Simulation summary

Rh3LuB2 [P6/mmm, hexagonal] by r2SCAN with spin–orbit coupling (remark: not checked against measurements) -> AFS (sum of spin-up and spin-down) 24.1 Å⁻², average Fermi velocity 6.25 ×10⁵ m/s, Fermi-level DOS per atom 0.344 states/(eV atom)
Mg [I4/mmm] by r2SCAN meta-GGA (remark: not checked against measurements; in this method it relaxed into a higher symmetry; the lattice has imaginary phonons at 295 K in one or more functionals) -> AFS (sum of spin-up and spin-down) 37.5 Å⁻², average Fermi velocity 13.0 ×10⁵ m/s, Fermi-level DOS per atom 0.426 states/(eV atom)